Q: What does transition-state theory on HSE06-D3(BJ)//r2SCAN+rVV10 give for the reaction O-SiH2(NHtBu)* + O3 → O-SiH(NHtBu)(OOOH)* (oxidant's insertion; following O-H* + SiH2(NHtBu)2 → O-SiH2(NHtBu)* + tBuNH2; the grafted Si is bonded to one O of the surface) on SiO2(101) surface (α-cristobalite) bearing 4.9 OH/nm² as single silanols (in-plane supercell area 1.63 nm²) (remark: not checked against measurements; one determinant describes ozone poorly)?
A: The log10 of the rate coefficient in s⁻¹ for crossing the barrier out of the adsorbed state at 300 °C is 9.8 and the log10 of the rate coefficient in s⁻¹ for crossing the barrier out of the adsorbed state at 400 °C is 10.1.

Task: estimate the transition-state theory on RPBE//r2SCAN+rVV10 result for the reaction SiH3* → SiH2* + H* (decomposition of an adsorbed fragment; the group's H moves to a surface Si atom that is three or more bonds from its site, and its Si atom bonds to a surface Si atom that is two bonds from its site) at the two atoms of one dimer (Si-SiH3 and Si-H) on otherwise clean 2×1-reconstructed Si(001) under an in-plane strain of −1.5% (in-plane supercell area 2.29 nm²) (remark: r2SCAN+rVV10 missed its lab check on barriers; a bare dimer is flat rather than buckled in some state; a spin crossing wasn't calculated; its electronic state is in doubt).
Answer: log10 of the rate constant in s⁻¹ at 400 °C 2.7, log10 of the rate constant in s⁻¹ at 600 °C 5.0, log10 of the rate constant in s⁻¹ at 800 °C 6.4 and log10 of the rate constant in s⁻¹ at 1000 °C 7.4

Task: estimate the transition-state theory on HSE06-D3(BJ)//r2SCAN+rVV10 with a ωB97M-V cluster correction result for the reaction N-Zr(C5H5)(NH2)(NMe2)* + NH3 → N-Zr(C5H5)(NH2)2* + HNMe2 (co-reactant's ligand exchange; following N-H* + ZrCp(NMe2)3 → N-Zr(C5H5)(NMe2)2* + HNMe2 and then N-Zr(C5H5)(NMe2)2* + NH3 → N-Zr(C5H5)(NH2)(NMe2)* + HNMe2; the grafted Zr is bonded to one NH of the surface) on (0001) surface of β-Si3N4 covered with NH2 (6.0 nm⁻²) and NH (6.0 nm⁻²) (A_cell = 1.50 nm²) (remark: r2SCAN+rVV10 missed its lab check on barriers).
Answer: common logarithm of the rate coefficient in s⁻¹ for reaction from the adsorbed state at T = 300 °C 4.3 and common logarithm of the rate coefficient in s⁻¹ for reaction from the adsorbed state at T = 400 °C 5.5

Q: What does transition-state theory on RPBE//r2SCAN+rVV10 give for the reaction SiH(NMe2)3 → SiH(NMe2)2* + NMe2* (dissociative adsorption) on bare α-Al2O3(0001) (1.37 nm² cell) (remark: r2SCAN+rVV10 missed its lab check on barriers)?
A: The common logarithm of the rate coefficient in s⁻¹ for reaction from the adsorbed state at T = 100 °C is 5.0, the common logarithm of the rate coefficient in s⁻¹ for reaction from the adsorbed state at T = 200 °C is 6.6, the common logarithm of the rate coefficient in s⁻¹ for reaction from the adsorbed state at T = 300 °C is 7.7 and the common logarithm of the rate coefficient in s⁻¹ for reaction from the adsorbed state at T = 400 °C is 8.5.

Task: estimate the transition-state theory on HSE06-D3(BJ)//r2SCAN+rVV10 with a CCSD(T) cluster correction result for the etch step (*Si)Ge(OH)3 + H2O(g) + H2O(g) → *SiH + Ge(OH)4(g) + H2O(g) (H2O breaking the last Ge-Si back bond, with a second H2O as the proton's relay; once the site has reacted with 2 H2O) on (100) surface of Si0.5Ge0.5 in the 2×1 reconstruction with one H at each end of every dimer (reaction site: Ge, initial bonds to O: 1.78, 1.79 and 1.80 Å, to Si: 2.40 Å, bond broken: 2.40 Å, cell area: 1.22 nm²) (remark: r2SCAN+rVV10 missed its lab check on barriers; one random arrangement of the alloy; the relay never takes the proton).
Answer: common logarithm of the rate coefficient in s⁻¹ for crossing the barrier from the adsorbed state at 25 °C -23.6, common logarithm of the rate coefficient in s⁻¹ for crossing the barrier from the adsorbed state at 250 °C -8.2 and common logarithm of the rate coefficient in s⁻¹ for crossing the barrier from the adsorbed state at 600 °C -0.1

Task: estimate the transition-state theory on HSE06-D3(BJ)//r2SCAN+rVV10 result for the etch step (*Ge)SiHF2 + HF(g) + H2O(g) → *GeH + H2O(g) + SiHF3(g) (HF breaking the last Si-Ge back bond, with H2O as the proton's relay) on hydrogen-terminated germanium (111) with one Ge-H bond per top-layer atom (A_cell = 1.25 nm²) (remark: r2SCAN+rVV10 missed its lab check on barriers; a lower path may exist; other bonds change too).
Answer: common logarithm of the rate coefficient in s⁻¹ for crossing the barrier from the adsorbed state at 25 °C -6.1, common logarithm of the rate coefficient in s⁻¹ for crossing the barrier from the adsorbed state at 250 °C 1.3 and common logarithm of the rate coefficient in s⁻¹ for crossing the barrier from the adsorbed state at 600 °C 5.2

Task: estimate the transition-state theory on rev-vdW-DF2//r2SCAN+rVV10 result for the reaction O-H* + SiH3(NiPr2) → O-SiH3* + HNiPr2 (first ligand exchange) on hydroxylated m-HfO2 ((-111)) with surface densities of 2.3 terminal OH, 2.3 bridging OH and 2.3 H2O per nm² (in-plane supercell area 1.31 nm²) (remark: r2SCAN+rVV10 missed its lab check on barriers; a higher saddle may lie on the way; the products lie above the transition state).
Answer: log10 of the rate coefficient in s⁻¹ for crossing the barrier out of the adsorbed state at 100 °C 7.4, log10 of the rate coefficient in s⁻¹ for crossing the barrier out of the adsorbed state at 200 °C 8.3, log10 of the rate coefficient in s⁻¹ for crossing the barrier out of the adsorbed state at 300 °C 8.9 and log10 of the rate coefficient in s⁻¹ for crossing the barrier out of the adsorbed state at 400 °C 9.3

Task: estimate the transition-state theory on RPBE//r2SCAN+rVV10 result for the reaction O-Ti(OiPr)3* → O-Ti(OH)(OiPr)2* + MeCH=CH2 (alkene elimination; following O-H* + Ti(OiPr)4 → O-Ti(OiPr)3* + iPrOH; the grafted Ti is bonded to one O and one OH of the surface) on hydroxylated anatase TiO2(001), with 4.7 terminal OH per nm² (1.28 nm² cell) (remark: not checked against measurements; the forward barrier counts from a state in which a bond has already changed).
Answer: log10(k/s⁻¹) from an intermediate at 100 °C -9.6, log10(k/s⁻¹) from an intermediate at 200 °C -4.7, log10(k/s⁻¹) from an intermediate at 300 °C -1.6 and log10(k/s⁻¹) from an intermediate at 400 °C 0.7

Q: What does transition-state theory on HSE06-D3(BJ)//r2SCAN+rVV10 give for the reaction Mg(C5H5)2(g) → MgC5H5* + C5H5* (dissociative adsorption; MgC5H5 goes to the Ga atom and C5H5 to the As atom) at two top atoms that face each other across a trough (bare Ga and bare As) on clean GaAs(110) (1.35 nm² cell) (remark: r2SCAN+rVV10 missed its lab check on barriers; a lower path may exist)?
A: The log10(k/s⁻¹) from an intermediate at 400 °C is -5.7, the log10(k/s⁻¹) from an intermediate at 550 °C is -2.2 and the log10(k/s⁻¹) from an intermediate at 700 °C is 0.2.

Task: estimate the transition-state theory on rev-vdW-DF2//r2SCAN+rVV10 result for the reaction O-H* + SnI4 → O-SnI3* + HI (first ligand exchange) on hydroxylated In2O3 (bixbyite) (111), 3.4 bridging OH/nm^2 (in-plane supercell area 1.78 nm²) (remark: r2SCAN+rVV10 missed its lab check on barriers; a lower path may exist; the products lie above the transition state; the saddle may be that of another motion).
Answer: log10 of the rate coefficient in s⁻¹ for crossing the barrier out of the adsorbed state at 400 °C 4.9

Q: What does transition-state theory on HSE06-D3(BJ)//r2SCAN+rVV10 give for the reaction O-H* + O-SnI3* → (O)2SnI2* + HI (later ligand exchange; following O-H* + SnI4 → O-SnI3* + HI; the grafted Sn is bonded to one O and one OH of the surface) on hydroxylated rutile-phase SnO2(110) bearing 4.7 terminal and 4.7 bridging OH groups per nm² (in-plane supercell area 1.29 nm²) (remark: r2SCAN+rVV10 missed its lab check on barriers; a lower path may exist; sensitive to the slab's thickness; the products lie above the transition state; the saddle may be that of another motion)?
A: The log10 of the rate constant in s⁻¹ at 100 °C is -1.8, the log10 of the rate constant in s⁻¹ at 200 °C is 1.4, the log10 of the rate constant in s⁻¹ at 300 °C is 3.5 and the log10 of the rate constant in s⁻¹ at 400 °C is 4.9.